Computed values

- monoclinic Mn1 Na2 Se4 Th1 [P2/m, monoclinic]: r2SCAN+rVV10 electron density of states mass 1.2 m_e, effective density of conduction states at 300 K 3.3e+19 per cm³, distance to the next conduction band of its spin 0.35 eV, hole mass 1.1 m_e, hole density of states mass 1.9 m_e, effective density of valence states at 300 K 6.5e+19 per cm³
- monoclinic Er1 Na3 O8 P2 [C2/m, monoclinic]: DFT-r2SCAN electron density of states mass 0.49 m_e, effective density of conduction states at 300 K 8.6e+18 per cm³, distance to the next conduction band 1.11 eV, hole mass 4.4 m_e, hole density of states mass 7.0 m_e, effective density of valence states at 300 K 4.7e+20 per cm³
- Eu6UO12 [R-3]: DFT-r2SCAN electron density of states mass 5.9 m_e, effective density of conduction states at 300 K 3.6e+20 per cm³, distance to the next conduction band of its spin 0.01 eV, distance to the conduction bottom of the other spin 1.02 eV, hole mass 7.1 m_e, hole density of states mass 9.2 m_e
- trigonal F6 Fe1 Na1 Ni1 [P-31c, trigonal]: r2SCAN+U electron density of states mass 35 m_e, effective density of conduction states at 300 K 5.2e+21 per cm³, distance to the next conduction band of its spin 0.01 eV, distance to the next valence band of its spin 0.00 eV
- tetragonal ordered In<sub>0.5</sub>Al<sub>0.5</sub>N [I-42d, tetragonal]: DFT-r2SCAN electron density of states mass 0.21 m_e, effective density of conduction states at 300 K 2.3e+18 per cm³, distance to the next conduction band 1.67 eV, hole mass 1.2 m_e, hole density of states mass 1.4 m_e, effective density of valence states at 300 K 4.1e+19 per cm³
- monoclinic Al1 Cr1 F6 In1 [C2, monoclinic]: r2SCAN+U electron density of states mass 9.3 m_e, effective density of conduction states at 300 K 7.1e+20 per cm³, distance to the next conduction band of its spin 0.48 eV, distance to the conduction bottom of the other spin 0.40 eV, hole mass 27 m_e, hole density of states mass 13 m_e
- cubic F6 Sc1 U1 [Fm-3m, cubic]: r2SCAN+U electron density of states mass 6.1 m_e, effective density of conduction states at 300 K 3.8e+20 per cm³, distance to the next conduction band of its spin 0.00 eV, distance to the conduction bottom of the other spin 0.13 eV, hole density of states mass 41 m_e, effective density of valence states at 300 K 6.5e+21 per cm³
- tetragonal Ba1 P2 Si1 [I-42d, tetragonal]: r2SCAN+rVV10 electron density of states mass 0.47 m_e, effective density of conduction states at 300 K 8e+18 per cm³, distance to the next conduction band 1.81 eV, hole mass 0.62 m_e, hole density of states mass 0.65 m_e, effective density of valence states at 300 K 1.3e+19 per cm³
- monoclinic Ag2 F8 K1 Sn1 [P2/m, monoclinic]: DFT-r2SCAN electron density of states mass 21 m_e, effective density of conduction states at 300 K 2.4e+21 per cm³, distance to the next conduction band of its spin 2.16 eV, hole mass 21 m_e, hole density of states mass 16 m_e, effective density of valence states at 300 K 1.6e+21 per cm³
- monoclinic Fe1 Na4 O3 [Cc, monoclinic]: r2SCAN+U electron density of states mass 0.64 m_e, effective density of conduction states at 300 K 1.3e+19 per cm³, distance to the next conduction band of its spin 1.20 eV, hole density of states mass 17 m_e, effective density of valence states at 300 K 1.8e+21 per cm³, distance to the next valence band of its spin 0.02 eV
- C9H12N2O5 [P21]: r2SCAN+rVV10 electron density of states mass 6.3 m_e, effective density of conduction states at 300 K 3.9e+20 per cm³, distance to the next conduction band 0.00 eV, hole mass 12 m_e, hole density of states mass 6.6 m_e, effective density of valence states at 300 K 4.3e+20 per cm³
- monoclinic As4 Ba1 Na2 [C2/c, monoclinic]: r2SCAN+rVV10 electron density of states mass 0.98 m_e, effective density of conduction states at 300 K 2.4e+19 per cm³, distance to the next conduction band 0.33 eV, hole mass 0.39 m_e, hole density of states mass 0.76 m_e, effective density of valence states at 300 K 1.7e+19 per cm³
- triclinic C5 K2 N8 O9 [P-1, triclinic]: DFT-r2SCAN electron density of states mass 15 m_e, effective density of conduction states at 300 K 1.5e+21 per cm³, distance to the next conduction band 0.12 eV, hole mass 18 m_e, hole density of states mass 11 m_e, effective density of valence states at 300 K 9.1e+20 per cm³
- monoclinic F5 In1 Zn1 [C2/c, monoclinic]: DFT-r2SCAN electron density of states mass 0.47 m_e, effective density of conduction states at 300 K 8e+18 per cm³, distance to the next conduction band 3.18 eV, hole mass 2.8 m_e, hole density of states mass 4.8 m_e, effective density of valence states at 300 K 2.7e+20 per cm³
- tetragonal Ag1 As1 Cu2 S4 [I-42m, tetragonal]: DFT-r2SCAN electron density of states mass 0.15 m_e, effective density of conduction states at 300 K 1.5e+18 per cm³, distance to the next conduction band 1.45 eV, hole mass 0.61 m_e, hole density of states mass 0.71 m_e, effective density of valence states at 300 K 1.5e+19 per cm³
- monoclinic Pa1 Sc2 Se6 Tl2 [C2/m, monoclinic]: r2SCAN+rVV10 electron density of states mass 4.6 m_e, effective density of conduction states at 300 K 2.5e+20 per cm³, distance to the next conduction band of its spin 0.01 eV, hole density of states mass 15 m_e, effective density of valence states at 300 K 1.5e+21 per cm³, distance to the next valence band of its spin 1.08 eV
- SrS2 [Immm]: r2SCAN+rVV10 electron density of states mass 2.4 m_e, effective density of conduction states at 300 K 9.2e+19 per cm³, distance to the next conduction band 2.77 eV, hole mass 0.61 m_e, hole density of states mass 1.1 m_e, effective density of valence states at 300 K 3.1e+19 per cm³
- orthorhombic Al1 Cs1 F6 Pd1 [Pnma, orthorhombic]: DFT-r2SCAN electron density of states mass 31 m_e, effective density of conduction states at 300 K 4.4e+21 per cm³, distance to the next conduction band of its spin 0.00 eV, hole mass 7.5 m_e, hole density of states mass 14 m_e, effective density of valence states at 300 K 1.3e+21 per cm³
- monoclinic Am2 Nb1 O6 Sc1 [P2<sub>1</sub>/c, monoclinic]: DFT-r2SCAN electron density of states mass 1.2 m_e, effective density of conduction states at 300 K 3.4e+19 per cm³, distance to the next conduction band of its spin 0.04 eV, hole mass 9.3 m_e, hole density of states mass 11 m_e, effective density of valence states at 300 K 8.7e+20 per cm³
- rhombohedral Ca3 S8 Sr3 Ti1 [R-3m, rhombohedral]: r2SCAN+rVV10 electron density of states mass 5.8 m_e, effective density of conduction states at 300 K 3.5e+20 per cm³, distance to the next conduction band 0.01 eV, hole mass 1.4 m_e, hole density of states mass 2.3 m_e, effective density of valence states at 300 K 8.6e+19 per cm³
- triclinic Al1 O8 Si3 Tl1 [P-1, triclinic]: DFT-r2SCAN electron density of states mass 1.7 m_e, effective density of conduction states at 300 K 5.7e+19 per cm³, distance to the next conduction band 0.66 eV, hole mass 6.0 m_e, hole density of states mass 7.2 m_e, effective density of valence states at 300 K 4.8e+20 per cm³
- tetragonal Hg1 Li2 Se4 Sn1 [I-42m, tetragonal]: r2SCAN+rVV10 electron density of states mass 0.17 m_e, effective density of conduction states at 300 K 1.7e+18 per cm³, distance to the next conduction band 1.97 eV, hole mass 0.84 m_e, hole density of states mass 2.0 m_e, effective density of valence states at 300 K 6.9e+19 per cm³
- Fr2NaAmF6 [Fm-3m]: DFT-r2SCAN electron density of states mass 11 m_e, effective density of conduction states at 300 K 9e+20 per cm³, distance to the next conduction band of its spin 2.26 eV, distance to the conduction bottom of the other spin 2.48 eV, hole density of states mass 34 m_e, effective density of valence states at 300 K 5e+21 per cm³
- ThWO4(TeO3) [P21/c]: DFT-r2SCAN electron density of states mass 2.0 m_e, effective density of conduction states at 300 K 7.2e+19 per cm³, distance to the next conduction band 0.00 eV, hole mass 1.5 m_e, hole density of states mass 1.6 m_e, effective density of valence states at 300 K 5e+19 per cm³
- Na4(O2)F6 [P-1]: DFT-r2SCAN electron density of states mass 9.2 m_e, effective density of conduction states at 300 K 7e+20 per cm³, distance to the next conduction band 0.52 eV, hole mass 24 m_e, hole density of states mass 17 m_e, effective density of valence states at 300 K 1.7e+21 per cm³
- rhombohedral Co1 Cs1 H6 K2 [R-3, rhombohedral]: DFT-r2SCAN electron density of states mass 1.5 m_e, effective density of conduction states at 300 K 4.7e+19 per cm³, distance to the next conduction band 0.42 eV, distance to the next valence band 0.00 eV
- rhombohedral Mn2 O8 Ra3 [R-3m, rhombohedral]: r2SCAN+U electron density of states mass 8.2 m_e, effective density of conduction states at 300 K 5.9e+20 per cm³, distance to the next conduction band of its spin 0.25 eV, hole mass 8.7 m_e, hole density of states mass 11 m_e, effective density of valence states at 300 K 9.7e+20 per cm³
- triclinic Al2 Ca1 O6 Si1 [P1, triclinic]: DFT-r2SCAN electron density of states mass 0.45 m_e, effective density of conduction states at 300 K 7.7e+18 per cm³, distance to the next conduction band 1.39 eV, hole mass 16 m_e, hole density of states mass 13 m_e, effective density of valence states at 300 K 1.1e+21 per cm³
- orthorhombic Ca1 Fe1 In1 O4 [Cmcm, orthorhombic]: r2SCAN+U electron density of states mass 0.48 m_e, effective density of conduction states at 300 K 8.4e+18 per cm³, distance to the next conduction band of its spin 0.53 eV, hole mass 2.0 m_e, hole density of states mass 3.0 m_e, effective density of valence states at 300 K 1.3e+20 per cm³
- K2LaAcTe4 [P2/m]: r2SCAN+rVV10 electron density of states mass 0.97 m_e, effective density of conduction states at 300 K 2.4e+19 per cm³, distance to the next conduction band 0.02 eV, hole mass 0.89 m_e, hole density of states mass 1.5 m_e, effective density of valence states at 300 K 4.4e+19 per cm³
- C20H24N8O6S6 [P-1]: r2SCAN+rVV10 electron density of states mass 6.7 m_e, effective density of conduction states at 300 K 4.4e+20 per cm³, distance to the next conduction band 1.33 eV, hole mass 2.2 m_e, hole density of states mass 2.6 m_e, effective density of valence states at 300 K 1e+20 per cm³
- SrCo(AsO4)(OH) [P212121]: r2SCAN+U electron density of states mass 0.48 m_e, effective density of conduction states at 300 K 8.3e+18 per cm³, distance to the next conduction band of its spin 0.30 eV, hole mass 6.8 m_e, hole density of states mass 16 m_e, effective density of valence states at 300 K 1.6e+21 per cm³